{"compound": "gas-phase reaction TeHI → Te + HI", "method": "PBE0-D3(BJ)", "remark": "not checked against measurements; the products need a change of spin", "activation enthalpy at 298 K (one step) [kJ/mol]": 160.4, "activation entropy at 298 K and 1 bar (one step) [J/(mol K)]": 7}
{"compound": "gas-phase abstraction Cu(iPr-amd) + H → Cu(CH3CH(CH2)NC(CH3)NCH(CH3)CH3) + H2", "system": "iPr-amd: N,N'-diisopropylacetamidinate", "method": "PW6B95-D3(BJ)//ωB97X-D3(BJ)", "remark": "the same calculation in ωB97M-V missed its lab check on activation energies", "activation enthalpy at 298 K (from separated reactants, doublet path) [kJ/mol]": 4.0}
{"compound": "the gas-phase reaction HfCl4 + B(OH)(OSiH3)2 → Hf(OB(OSiH3)2)Cl3 + HCl", "system": "second reactant: a molecular model of boron's hydroxyl; surface modeled: silica", "method": "r2SCAN-D4//ωB97X-D3(BJ)", "remark": "not checked against measurements; the saddle lies below the separated products; another of the model's groups binds in the highest saddle, which may lie too low", "activation enthalpy at 298 K (from separated reactants, singlet path) [kJ/mol]": -5.6}
{"compound": "gas-phase reaction GaH2(NEt2) → GaH + HNEt2", "method": "PBE0-D3(BJ)", "remark": "not checked against measurements", "activation enthalpy at 298 K (one step) [kJ/mol]": 232.2, "activation entropy at 298 K and 1 bar (one step) [J/(mol K)]": 4}
{"compound": "gas-phase reaction Al(iPr-amd)(CH3)2 → Al(CH3CH(CH2)NC(CH3)NCH(CH3)CH3)(CH3) + CH4", "system": "iPr-amd: N,N'-diisopropylacetamidinate", "method": "r2SCAN+rVV10//PBE0-D3(BJ)", "remark": "the same calculation in ωB97M-V missed its lab check on main-group barriers", "activation enthalpy at 298 K (one step) [kJ/mol]": 261.7}
{"compound": "gas-phase reaction Ru(cyclo[CHCHCHCHN])(EtCp) + Si(OH)4 → Ru(OSi(OH)3)(EtCp) + cyclo[CHCHCHCHNH]", "system": "second reactant: a molecular model of a silanol, in a model with no Si-H; surface modeled: silica", "method": "PBE0-D3(BJ)//ωB97X-D3(BJ)", "remark": "not checked against measurements; the saddle lies below the separated products", "activation enthalpy at 298 K (from separated reactants, singlet path) [kJ/mol]": 80.8}
{"compound": "addition MoO2Br2(g) + CH4(g) → Mo(CH3O)(OH)Br2(g)", "method": "CCSD(T)//ωB97X-D3(BJ)", "remark": "not checked against measurements; its basis overbinds saddles with such heavy atoms, so the barrier is probably too low", "activation enthalpy at 298 K (from separated reactants, singlet path) [kJ/mol]": 317.5}
{"compound": "gas-phase reaction SiCl3OCH(CH2N(CH3)2)(CH3) → CH3CHCHN(CH3)CH3 + SiCl3OH", "method": "ωB97M-V//PBE0-D3(BJ)", "remark": "this method missed its lab check on main-group barriers", "activation enthalpy at 298 K (one step) [kJ/mol]": 230.8}
{"compound": "gas-phase abstraction Ru(C2H5)Cp(CO)2 + H → Ru(CH3CH)Cp(CO)2 + H2", "method": "ωB97M-V//ωB97X-D3(BJ)", "remark": "this method missed its lab check on activation energies", "activation enthalpy at 298 K (from separated reactants, doublet path) [kJ/mol]": 13.3}
{"compound": "gas-phase reaction HN(CH3)2 + cyclo[OSiH2OSiH2] → CH3N(CH3)SiH2OSiH2OH", "system": "second reactant: a molecular model of a siloxane ring of two Si; surface modeled: silica", "method": "PBE0-D3(BJ)//ωB97X-D3(BJ)", "remark": "not checked against measurements", "activation enthalpy at 298 K (from separated reactants, singlet path) [kJ/mol]": -1.2}
{"compound": "gas-phase reaction SiCl3(OtBu) → SiCl3(OH) + Me2C=CH2", "method": "ωB97M(2)//PBE0-D3(BJ)", "remark": "not checked against measurements", "activation enthalpy at 298 K (one step) [kJ/mol]": 195.1}
{"compound": "gas-phase reaction SiH3(tBu) → SiH4 + Me2C=CH2", "method": "ωB97M-V//PBE0-D3(BJ)", "remark": "not checked against measurements", "activation enthalpy at 298 K (one step) [kJ/mol]": 358.6, "Gibbs energy of activation at 298 K and 1 bar (one step) [kJ/mol]": 358, "Gibbs energy of activation at 500 K and 1 bar (one step) [kJ/mol]": 357, "Gibbs energy of activation at 700 K and 1 bar (one step) [kJ/mol]": 357}
{"compound": "gas-phase reaction cyclo[CH(SiCl3)CHCHCHCH] → cyclo[C(SiCl2)CHCHCHCH] + HCl", "method": "CCSD(T)//PBE0-D3(BJ)", "remark": "the same calculation in ωB97M-V missed its lab check on main-group barriers", "activation enthalpy at 298 K (one step) [kJ/mol]": 300.1}
{"compound": "the gas-phase reaction SnCl4 + H2S → SnCl3(SH) + HCl", "method": "r2SCAN-D4//PBE0-D3(BJ)", "remark": "not checked against measurements; the barrier from the reactants' complex may be much higher", "activation enthalpy at 298 K (one step, from separated reactants) [kJ/mol]": 49.9}
{"compound": "gas-phase reaction Al(C2H5)2(EtCp) → Al(cyclo[C(CH2CH2)CHCHCHCH])(C2H5) + C2H6", "method": "PBE0-D3(BJ)", "remark": "the same calculation in ωB97M-V missed its lab check on main-group barriers", "activation enthalpy at 298 K (one step) [kJ/mol]": 188.7, "activation entropy at 298 K and 1 bar (one step) [J/(mol K)]": -14}
{"compound": "protonolysis reaction Al(CH3)2Cl(g) + HCOOH(g) → Al(HCOO)(CH3)2(g) + HCl(g)", "method": "CCSD(T)//ωB97X-D3(BJ)", "remark": "the same calculation in ωB97M-V missed its lab check on activation energies", "activation enthalpy at 298 K (from separated reactants, singlet path) [kJ/mol]": -18.3}